Computed values

We ran r2SCAN with HSE06 band edges on interstitial Y in Y2(CO3)3 (I213) (remark: further charges may be stable) and found that its no. of unpaired e⁻ (charge +3) is 0.00, its no. of unpaired e⁻ (charge +1) is 0.00, its no. of unpaired e⁻ (charge 0) is 1, its no. of unpaired e⁻ (charge -1) is 0.00 and its no. of unpaired e⁻ (charge -3) is 0.00.
When a Li-on-Ca substitution (LiCa) in two-layer pseudowollastonite (CaSiO3) (crystallographic site 8f, atomic coordinates (0.09, 0.24, 0.5)) is calculated with r2SCAN with HSE06 band edges (remark: further charges may be stable), the no. of unpaired e⁻ (charge 0) is 1 and the no. of unpaired e⁻ (charge -1) is 0.00.
When a N-on-O substitution (NO) in Al2O3 (#60) (Wyckoff position 8d at (0.15, 0.39, 0.4)) is calculated with r2SCAN with HSE06 band edges, the no. of unpaired e⁻ (charge +3) is 0.00, the no. of unpaired e⁻ (charge +2) is 1, the no. of unpaired e⁻ (charge +1) is 0.00, the no. of unpaired e⁻ (charge 0) is 1 and the no. of unpaired e⁻ (charge -1) is 0.00.
When a N-on-Te substitution (NTe) in Cu2CdSiTe2S2 (#42) is calculated with r2SCAN with HSE06 band edges, the no. of unpaired e⁻ (charge 0) is 1 and the no. of unpaired e⁻ (charge -1) is 0.00.
When an Al-on-vanadium antisite (Al_V) in AlV3O9 (#15) (Wyckoff 4e, x = 0, y = 0.49, z = 0.25) is calculated with r2SCAN with HSE06 band edges (remark: further charges may be stable), the no. of unpaired e⁻ (charge +1) is 1, the no. of unpaired e⁻ (charge -1) is 1 and the no. of unpaired e⁻ (charge -2) is 0.00.
When a vacant Sn site (VSn) in Pt2SnS6 (#12) is calculated with r2SCAN+rVV10 with HSE06 band edges (remark: further charges may be stable), the no. of unpaired e⁻ (charge +1) is 1, the no. of unpaired e⁻ (charge 0) is 0.00 and the no. of unpaired e⁻ (charge -2) is 0.00.
When a vanadium interstitial in sulvanite (Cu3VS4) is calculated with r2SCAN with HSE06 band edges, the no. of unpaired e⁻ (charge +2) is 3, the no. of unpaired e⁻ (charge +1) is 4, the no. of unpaired e⁻ (charge 0) is 5 and the no. of unpaired e⁻ (charge -1) is 2.
When a H interstitial defect (H_i) in 2H-WTe2 is calculated with r2SCAN+rVV10 with HSE06 band edges, the no. of unpaired e⁻ (charge +1) is 0.00 and the no. of unpaired e⁻ (charge 0) is 1.
When a Mn-on-In substitution (MnIn) in InSb2S4Cl (#12) is calculated with r2SCAN+rVV10 with HSE06 band edges, the no. of unpaired e⁻ (charge +1) is 3, the no. of unpaired e⁻ (charge 0) is 4 and the no. of unpaired e⁻ (charge -1) is 5.
We ran r2SCAN with HSE06 band edges on a vacant Ga site (VGa) in Ag2Ga2SeS3 (#5) (remark: further charges may be stable) and found that its no. of unpaired e⁻ (charge +1) is 0.00, its no. of unpaired e⁻ (charge 0) is 1, its no. of unpaired e⁻ (charge -2) is 1 and its no. of unpaired e⁻ (charge -3) is 0.00.
We ran r2SCAN with HSE06 band edges on a K-on-Ba substitution (KBa) in Ba2CaTeO6 (#225) (remark: further charges may be stable) and found that its no. of unpaired e⁻ (charge 0) is 1 and its no. of unpaired e⁻ (charge -1) is 0.00.
We ran r2SCAN with HSE06 band edges on As vacancy in CaZn2As2 (P-3m1) and found that its no. of unpaired e⁻ (charge +1) is 0.00, its no. of unpaired e⁻ (charge 0) is 1 and its no. of unpaired e⁻ (charge -1) is 0.00.
We ran r2SCAN with HSE06 band edges on a vacant Ge site (VGe) in beta-NaFeO2-type CdGeN2 and found that its no. of unpaired e⁻ (charge +2) is 0.00, its no. of unpaired e⁻ (charge +1) is 1 and its no. of unpaired e⁻ (charge 0) is 0.00.
When an Al-on-Sc substitution (AlSc) in B-type Sc2O3 (#12) (4i site at (0.47, 0, 0.18)) is calculated with r2SCAN with HSE06 band edges, the no. of unpaired e⁻ (charge +1) is 1 and the no. of unpaired e⁻ (charge 0) is 0.00.
We ran r2SCAN with HSE06 band edges on a Ga interstitial (Ga_i) in La3GaO6 (#36) (remark: further charges may be stable) and found that its no. of unpaired e⁻ (charge +3) is 0.00, its no. of unpaired e⁻ (charge +1) is 0.00 and its no. of unpaired e⁻ (charge -2) is 1.
We ran r2SCAN+rVV10 with HSE06 band edges on S on F's site in SnPO3F (P21/c) and found that its no. of unpaired e⁻ (charge +1) is 0.00, its no. of unpaired e⁻ (charge 0) is 1 and its no. of unpaired e⁻ (charge -1) is 0.00.
We ran r2SCAN with HSE06 band edges on a Li-on-Mg substitution (LiMg) in MgO (#225) (remark: further charges may be stable) and found that its no. of unpaired e⁻ (charge 0) is 1 and its no. of unpaired e⁻ (charge -1) is 0.00.
We ran r2SCAN with HSE06 band edges on a Nb-on-W substitution (NbW) in kiddcreekite Cu6SnWS8 and found that its no. of unpaired e⁻ (charge 0) is 1 and its no. of unpaired e⁻ (charge -1) is 0.00.
We ran r2SCAN with HSE06 band edges on an Al-on-Cu antisite (AlCu) in delafossite CuAlO2 (#166) and found that its no. of unpaired e⁻ (charge +2) is 0.00, its no. of unpaired e⁻ (charge +1) is 1, its no. of unpaired e⁻ (charge 0) is 0.00 and its no. of unpaired e⁻ (charge -1) is 1.
When a vacant Ga site (VGa) in ordered Ga0.5Al0.5Sb (#122) is calculated with r2SCAN+rVV10 with HSE06 band edges (remark: further charges may be stable), the no. of unpaired e⁻ (charge +1) is 0.00, the no. of unpaired e⁻ (charge -1) is 0.00, the no. of unpaired e⁻ (charge -2) is 1 and the no. of unpaired e⁻ (charge -3) is 0.00.
We ran r2SCAN with HSE06 band edges on Nb on Hf's site in CaBi2HfO6 (R3) and found that its no. of unpaired e⁻ (charge +1) is 0.00, its no. of unpaired e⁻ (charge 0) is 1, its no. of unpaired e⁻ (charge -1) is 0.00 and its no. of unpaired e⁻ (charge -3) is 0.00.
We ran r2SCAN with HSE06 band edges on Si on Ga's site in LiGaSi2O6 (C2/c) (remark: further charges may be stable; The perfect crystal gains by a distortion that a defect or a carrier set off in another calculation, so it is probably unstable at 0 K, and these numbers are for the undistorted form) and found that its no. of unpaired e⁻ (charge +1) is 0.00 and its no. of unpaired e⁻ (charge 0) is 1.
When a Cu-on-Ti substitution (CuTi) in tetragonal perovskite BaTiO3 is calculated with r2SCAN with HSE06 band edges (remark: further charges may be stable; By its imaginary polar vibration the perfect crystal would distort at 0 K, and these numbers are for the undistorted form), the no. of unpaired e⁻ (charge -1) is 2, the no. of unpaired e⁻ (charge -2) is 1 and the no. of unpaired e⁻ (charge -3) is 0.00.
When a vacant Ca site (VCa) in Sr2CaWO6 (#14) is calculated with r2SCAN with HSE06 band edges, the no. of unpaired e⁻ (charge +4) is 0.00, the no. of unpaired e⁻ (charge +1) is 1, the no. of unpaired e⁻ (charge 0) is 0.00, the no. of unpaired e⁻ (charge -1) is 1 and the no. of unpaired e⁻ (charge -2) is 0.00.